Calculated properties

PBEsol+SOC run on HfMn2P2 in #139 finished: density of states N(E) averaged over approximately E_F ± 0.2 eV = 0.715 states/eV per atom
DD-r2SCANH run on Tl2TeO2F4 in #87 finished: computed energy gap = 5.63 eV